Computed values

Calculations on In_Mg in MgAg₂SnTe₄ (space group I-42m) (1 in every 5 substituted) with r2SCAN+rVV10 yield a calculated E_LUMO − E_HOMO of 0.000 eV.

Calculations on Ga_In in wurtzite indium arsenide (1 in every 18 substituted) with OFR2 yield a calculated E_LUMO − E_HOMO of 0.000 eV.